Task: estimate the r2SCAN+rVV10 result for monoclinic Ti₂PoSe₆ [C2/m].
Answer: exfoliation energy 17.4 meV/Å², exfoliation energy 70 meV/atom and exfoliation energy from a better stacking 19.3 meV/Å²

Task: estimate the r2SCAN result for tetragonal Ni₂DyP₂(101) [I4/mmm] (P-terminated, with Ni beneath).
Answer: surface energy 1.50 J/m2

Q: What does RPA+ on r2SCAN's orbitals give for Clᵢ migration in zircon-type hafnium(IV) silicate (q=-1) (remark: In r2SCAN a form with the displaced host atom further from the guest, or the host further rearranged, lies up to 0.6 eV below the lowest compact form; this method missed its lab check)?
A: The migration barrier (along [0 0 1]) is 0.07 eV.

Task: estimate the HSE06 result for the complex formed by H in an interstitial position and a Ga antisite on the Sb site in zincblende gallium(III) antimonide.
Answer: binding energy (positive if they attract) (Fermi level at mid-gap) 1.41 eV

Q: What does r2SCAN with HSE06 band edges give for C on O's site in BiBO3 [P21/c] (site 4e at 0.43 0.61 0.33, in the growth that favours it most)?
A: The formation energy with Fermi level in mid gap is 5.04 eV.

Q: What does r2SCAN with HSE06 band edges give for Mg on Al's site in Mg3Al2Si3O12 [Ia-3d] (remark: further charges may be stable)?
A: The unpaired electrons (charge 0) is 1 and the unpaired electrons (charge -1) is 0.00.

Task: estimate the r2SCAN+U result for trigonal RuCoSrO₆(11-22) [P312] (O-terminated, with 2 O beneath, from the bulk band edges).
Answer: ionization energy 6.38 eV

Q: What does r2SCAN give for the (103) surface of V2Pd3 [I4/mmm] (ending in Pd over V, Pd and V)?
A: The moment within spheres of topmost atoms (V) is 1.98 μB.